[DFT (PBE)] rhombohedral LaScBiAlO₆ in #146 (remark: doubtful): orientationally averaged effective hole mass (harmonic average) = 2.774 m_0